Calculated properties

PaOBr (space group R-3m) by r2SCAN+rVV10 => formation enthalpy -2.66 eV/atom
KPbGaTe$_{3}$ (space group Cmcm) by r2SCAN+rVV10 => formation enthalpy -0.68 eV/atom
LiBaMnO3 (space group Cmcm) by r2SCAN+U => formation enthalpy -2.42 eV/atom
Rb$_{3}$BaPu$_{2}$O$_{9}$ (space group Cm) by r2SCAN+U => formation enthalpy -2.46 eV/atom